Computed values

formula; symmetry; method; theoretical band-gap energy [eV]
Mg5Ag6Cd; C2/m; HSE12s; 0.00